formula; system; theory; remark; log10 of the rate constant of the reaction from the adsorbed state in s⁻¹ (250 °C)
a-SiO2 with an OH site density of 4.1 sites/nm²; reaction O-H* + SiHCl3 → O-SiCl3* + H2, supercell area 1.45 nm², p_gas = 10 Pa; transition-state theory on ωB97M-V//r2SCAN+rVV10; "r2SCAN+rVV10 missed its lab check on sticking probabilities; one patch of a glass that a learned potential made; the slab has a lower form; with estimated vibrations"; -2.5